r²SCAN+rVV10 predicts that Cs3BP2 in C2/c has an effective mass mn* for electrons 18° away from the a axis of 0.46 m0, an effective electron mass at 18° to the ab-plane normal of 0.69 m0 and an effective electron mass in the b direction of 1.4 m0. DFT (r2SCAN) predicts that Ca2HfS4 in Pbam has an electron effective mass along c of 0.27 m0, an a-axis electron effective mass of 1.3 m0 and an effective electron mass in the b direction of 3.5 m0. r²SCAN+rVV10 predicts that RbLiPbCl6 in P312 has an in-plane electron effective mass m*ab of 1.5 m0 and an electron effective mass along c of 1.6 m0. r²SCAN+rVV10 gives Rb2GeBr4 in I4/mmm an in-plane electron effective mass m*ab of 0.16 m0 and an electron effective mass along c of 9.5 m0. DFT (r2SCAN) predicts that ordered LiHf0.5Ti0.5RhSn in P-4m2 has an in-plane electron effective mass m*ab of 2.5 m0 and an electron effective mass along c of 1.9 m0. DFT (r2SCAN) predicts that Cs2CaV2O7 in P2_1/c has an effective mass mn* for electrons 2° away from the a axis of 13 m0, an effective electron mass in the b direction of 18 m0 and an effective electron mass at 2° to the ab-plane normal of 40 m0. r²SCAN+U predicts that Na3Fe2O6 in C2 has an effective mass mn* for electrons 2° away from the a axis of 3.0 m0. DFT (r2SCAN) gives K3SnF7 in Cm an effective electron mass at 5° to the ab-plane normal of 0.72 m0, an effective electron mass in the b direction of 0.73 m0 and an effective mass mn* for electrons 5° away from the a axis of 0.74 m0. r²SCAN+rVV10 predicts that K6MoP4 in P6_3mc has an in-plane electron effective mass m*ab of 1.6 m0 and an electron effective mass along c of 5.2 m0. r²SCAN+rVV10 predicts that C10H9O3N2Cl·H2O in P1 has an effective mass mn* for electrons 25° away from the a axis of 1.5 m0, an effective mass mn* for electrons 19° away from [1−11] of 2.8 m0 and a me* at 16° from b of 8.9 m0. r²SCAN+rVV10 predicts that PF5 in I4/m has an in-plane electron effective mass m*ab of 1.1 m0 and an electron effective mass along c of 0.66 m0. DFT (r2SCAN) predicts that Cd4OS3 in Pmn2_1 has an electron effective mass along c of 0.14 m0, an effective electron mass in the b direction of 0.15 m0 and an a-axis electron effective mass of 0.16 m0. DFT (r2SCAN) gives ordered Ba0.5Sr0.5NpO3 in Cmmm an effective electron mass in the b direction of 1.2 m0, an electron effective mass along c of 2.6 m0 and an a-axis electron effective mass of 7.5 m0. r²SCAN+rVV10 predicts that NaInSn2F8 in P2/m has an electron effective mass perpendicular to the bc plane of 0.49 m0, an effective electron mass in the b direction of 0.63 m0 and an electron effective mass along c of 0.93 m0. r²SCAN+rVV10 predicts that C2H8CaN8O6 in C2/c has an effective mass mn* for electrons 8° away from the a axis of 16 m0, an effective electron mass in the b direction of 17 m0 and an effective electron mass at 8° to the ab-plane normal of 41 m0. r²SCAN+rVV10 gives C4H16B5NO11 in P1 an effective mass mn* for electrons 7° away from [01−1] of 0.67 m0, an effective mass mn* for electrons 16° away from the a axis of 0.73 m0 and an effective mass mn* for electrons 4° away from [1−1−1] of 0.81 m0. r²SCAN+rVV10 gives La3AlVSe7 in P6_3 an in-plane electron effective mass m*ab of 15 m0 and an electron effective mass along c of 1.7 m0. r²SCAN+rVV10 predicts that Na7O2I3 in Cmmm has an electron effective mass along c of 0.29 m0, an a-axis electron effective mass of 0.36 m0 and an effective electron mass in the b direction of 0.39 m0. r²SCAN+U gives Mg2Mn3O8 in R-3m an in-plane electron effective mass m*ab of 1.0 m0 and an electron effective mass along c of 1.4 m0. r²SCAN+U+rVV10 predicts that Na2MoBr6 in R-3 has an in-plane electron effective mass m*ab of 1.6 m0 and an electron effective mass along c of 1.7 m0. r²SCAN+U predicts that Fe9O10 in P-1 has an effective mass mn* for electrons 22° away from the a axis of 29 m0 and an effective electron mass at 27° to the ab-plane normal of 31 m0. r²SCAN+rVV10 gives Ba2SrPbSe4 in P2/m an effective electron mass in the b direction of 0.39 m0, an effective mass mn* for electrons 2° away from [101] of 0.42 m0 and an effective mass mn* for electrons 3° away from [10−1] of 0.66 m0. r²SCAN+rVV10 gives C8H10N4O5 in P-1 an effective electron mass in the b direction of 2.0 m0, an effective mass of electrons at an angle of 4° to the normal of the (100) plane of 19 m0 and an effective electron mass at 9° to the ab-plane normal of 37 m0. DFT (r2SCAN) gives Na6CaO4 in P6_3mc an in-plane electron effective mass m*ab of 0.42 m0 and an electron effective mass along c of 0.44 m0. r²SCAN+rVV10 predicts that TlGaZrCl6 in P-31c has an in-plane electron effective mass m*ab of 6.3 m0 and an electron effective mass along c of 2.6 m0. r²SCAN+rVV10 predicts that Ba2SnTe3 in P-3m1 has an in-plane electron effective mass m*ab of 0.25 m0 and an electron effective mass along c of 2.8 m0. r²SCAN+rVV10 predicts that RbPaSeS2 in P4/mmm has an in-plane electron effective mass m*ab of 3.8 m0 and an electron effective mass along c of 5.8 m0. r²SCAN+rVV10 gives C5H4CaN2O5 in P2_1/c an electron effective mass along c of 1.5 m0, an effective electron mass in the b direction of 3.3 m0 and an electron effective mass perpendicular to the bc plane of 21 m0. r²SCAN+U gives Sr4Fe3WO12 in P4/mmm an in-plane electron effective mass m*ab of 2.3 m0 and an electron effective mass along c of 0.44 m0. DFT (r2SCAN) gives LiNp2MoO8 in Cmmm an a-axis electron effective mass of 1.1 m0, an electron effective mass along c of 1.4 m0 and an effective electron mass in the b direction of 2.6 m0. r²SCAN+rVV10 gives C9H12N2O in P2_1 an electron effective mass along c of 1.8 m0 and an effective electron mass in the b direction of 2.7 m0. r²SCAN+rVV10 predicts that Gd3BiO4I4 in Amm2 has an a-axis electron effective mass of 1.7 m0, an effective electron mass in the b direction of 10 m0 and an electron effective mass along c of 39 m0.